DFT results

r²SCAN+rVV10 predicts that Ti2C in R-3m, rhombohedral (partner: Ru(0001)) has a r2SCAN+rVV10 work of adhesion Wad with Ru(0001) of 5.43 J/m2, a Wad/W_coh with Ru(0001) (r²SCAN+rVV10) of 0.84 and a r2SCAN+rVV10 interfacial energy with Ru(0001) of -0.02 J/m2.